Computed values

Q: What does r2SCAN+rVV10 give for Y2ZrGeSe6 (Pnnm)?
A: The V/N is 23.8 Å^3/atom.

Task: estimate the r2SCAN meta-GGA result for Sc10ZrO2N10 (C2/m).
Answer: V/N 11.8 Å^3/atom